Calculated properties

DFT (PBE) run on roquesite (CuInS2), (110)-oriented surface, 5.8 Å film finished: E_vac − E_CBM = 4.26 eV; vs expt.: CuInS2 (chalcopyrite, I-42d): electron affinity = 4.04 eV
DFT (PBE) run on CoFe2Ni (space group Pmmm), (110)-oriented surface, 6.2 Å film finished: DOS near EF (about ±0.2 eV) = 0.906 states/eV per atom, spin polarization near the Fermi level = -73.71 %, maximum local spin moment = 2.862 μB
GLLB-SC run on PtSeTe, two-dimensional crystal finished: theoretical band gap = 1.37 eV
DFT-LDA run on N2SiZn (space group R3m) finished: directional harmonic mean hole mass ⟨1/mh*⟩⁻¹ = 0.593 m0
HSE06@PBE run on InGaPAs (space group Cm), (010) surface, 8.1 Å film finished: E_vac − E_CBM = 3.73 eV
DFT (PBEsol) run on Ag2As2Ba (space group I4/mmm), (100)-oriented surface, 4.5 Å film (remark: doubtful) finished: E_vac − EF = 3.01 eV
DFT (PBEsol) run on Fe2GaN (space group P2_1), (100)-oriented surface, 4.1 Å film finished: net spin moment = 0.98 Bohr magnetons per atom
PBE+D3(BJ) run on Cl2HfN2Ti (space group P2_1/m), two-dimensional crystal, 2 layers finished: ⟨dNN⟩ = 2.191 Å, out-of-plane distance between the outermost atoms = 13.65 Å, mean layer spacing = 7.928 Å
DFT (PBE) run on ordered Zr0.25Ti0.75O2 (space group C222), nitrogen substituting for oxygen (site 2 of 3), 1 in 24 (remark: doubtful) finished: total magnetic moment per cell = 0.999 μB, maximum local spin moment = 0.488 μB
DFT (PBE) run on AgAs2CuMg2 (space group P-4m2), (001)-oriented surface, 13.3 Å film finished: ⟨dNN⟩ = 2.726 Å, vertical distance between the film's topmost and bottommost nuclei = 10.64 Å, shortest interatomic distance = 2.655 Å
DFT (PBEsol) run on NbS2 (space group P4_2/mnm), (001)-oriented surface, 9.9 Å film finished: DOS near EF (about ±0.2 eV) = 0.422 states/eV per atom
TPSS run on AgMg2 (space group I4/mmm), indium substituting for magnesium, 1 in 18 (remark: doubtful) finished: DOS near EF (about ±0.4 eV) = 0.256 states/eV per atom
PBEsol+D3 run on LiI (space group Fm-3m), (110) surface, 8.5 Å film finished: E_surf = 0.43 J/m^2
DFT (PBE) run on AsGaInN (space group P3m1), (11-20)-oriented surface, 5.6 Å film finished: E_vac − E_CBM = 4.56 eV
DFT-LDA run on AsIn3P2 (space group P-3m1), cadmium substituting for indium (next to 3 As and 3 P), 8.33% Cd finished: DOS near EF (about ±0.4 eV) = 0.483 states/eV per atom
PBEsol+D3 run on α-Ga2O3 (space group R-3c), (0001) surface, 6.7 Å film (remark: doubtful: it includes the strain energy of another functional's geometry) finished: E_surf = 1.65 J/m^2